Computed values

crystal & space group & functional & remark & E$_f$ [eV per atom] \\
\hline
orthorhombic Ti$_5$Ge & #65 & DFT (LDA) & doubtful: it includes the strain energy of another functional's geometry & -0.3 \\